DFT results

acetylacetonate release IrO(acac)* → IrO* + acac* on iridium (100), acac: acetylacetonate
functional: rev-vdW-DF2
remark: the barrier may be too low, as DFT didn't follow the whole path
Ir-O bond length in the transition state (breaking bond): 2.79 Å
abs(ν_imag) at the TS, rigid slab: 51 1/cm
transition-state net Bader charge of the adsorbate: -1.06 e
zero-point energy correction to the forward activation energy: -0.02 eV